First-principles data

Cu/Cu(111), single adatom at an A-type step; transition-state theory on r²SCAN+rVV10 (remark: this method missed its lab check on barriers; the prefactor is assumed, and may be tenfold off); rate constant k(25 °C) per path for descent of the step by the exchange mechanism 100000 s⁻¹; rate constant k(100 °C) per path for descent of the step by the exchange mechanism 3e+06 s⁻¹; rate constant k(250 °C) per path for descent of the step by the exchange mechanism 1.4e+08 s⁻¹; rate constant k(400 °C) per path for descent of the step by the exchange mechanism 1.2e+09 s⁻¹
the reaction CH3C(CH2)CH3* + O* → CH3C(CH2)CH2* + OH* on Mo(321); RPBE//rev-vdW-DF2 (remark: not checked against measurements); Δ_rE for separately adsorbed species -0.10 eV